PtSSe in C2/m, nanosheet, 4 layers / HSE12 / computed minimum vertical band gap 1.606 eV
Zn$_{3}$HgBe$_{2}$S$_{6}$(100) surface in C2, 11.1 Å film / sX-LDA / computed minimum vertical band gap 2.985 eV
Cu2CdIn2Se5 in Cm, (010) surface, 4.1 Å film / hybrid DFT (HSE06) / computed minimum vertical band gap 1.812 eV
KCsO(001) surface in C2/m, 20.3 Å film / DFT (r2SCAN) / computed minimum vertical band gap 0.960 eV